Calculated properties

Crystal	Space group	Method	Result
KTi5O4	P63mc	r²SCAN+rVV10	compression modulus 174 GPa
CaSc3Mg2	P-6m2, hexagonal	r²SCAN+rVV10	volume 26.5 A^3/atom
Ca4Ta2O9	P-3c1, trigonal	G0W0@r²SCAN, before the exciton	computed G0W0 band gap without excitonic effects 7.04 eV
RbTaNb2O8	Cmcm	r²SCAN+rVV10	calculated density 5.20 g cm⁻³; E_hull (compound itself excluded from the hull) 11 meV atom⁻¹; cohesive energy of the solid 6.72 eV/atom
Na2Cu(SO4)2	P-1, triclinic	r²SCAN+U+rVV10	ΔH_f -1.70 eV/atom
PbBiO2Cl	Cmcm	r²SCAN	net magnetic moment μ 0.00 μ_B/atom
Fe7Cu2 (001) surface	Fmmm, orthorhombic	r²SCAN	E_vac − E_F 4.42 eV
SrAs2O6	P63/mcm, hexagonal	HSE06	computed band-gap energy 5.69 eV